DFT results

| compound | space group | case | functional | remark | mean electron mass [electron masses] | lab value |
|---|---|---|---|---|---|---|
| Br4 Cd1 Na2 | Cmmm, no. 65 | -2.25% strain applied along the [001] axis | r2SCAN | - | 0.39 | - |
| PbZn2O3 | Immm | - | r2SCAN | - | 0.86 | - |
| O3 Sn2 Te2 Zn3 | P1, no. 1 | - | PBEsol | doubtful | 0.24 | - |
| SrZrO3 | Pnma | +1% biaxial strain in the (100) plane | PBEsol | - | 0.67 | - |
| H4 I4 Se1 Te3 Zr4 | R3m, no. 160 | - | SCAN+rVV10 | - | 0.71 | - |
| MgSiO3 (magnesium metasilicate) | P21/c, no. 14 | ε_biax = +3% in the (100) plane | r2SCAN+D3(BJ) | - | 0.44 | - |
| Ge1 Mg4 Se4 Te1 | I4/m, no. 87 | - | PBEsol | - | 0.34 | - |
| C4H5IN2O | P-1 | -4.5% biaxial strain in the (010) plane | N12 | doubtful | 1.60 | - |
| C2H10BN | P21/c, no. 14 | - | r2SCAN+rVV10 | - | 1.55 | - |
| coesite (silica) | - | under biaxial strain of +2% in the (100) plane, other dimensions fixed | mBJ | - | 0.53 | SiO2 (amorphous): electron mass = 0.5 m_e (film, tunnelling effective mass, thermally grown thin oxide, Fowler-Nordheim tunnelling) |
| Cd3 S4 Sn1 | Pm, no. 6 | - | PBEsol+D3(BJ) | - | 0.34 | - |
| C6H3F3 | C2/c, no. 15 | 3 GPa | rVV10 | - | 2.66 | - |